Computed values

We ran HSE06 on the (001) face of NiTiP (space group Pnma) (d_slab = 13.7 Å) and found that its work function φ is 3.75 eV.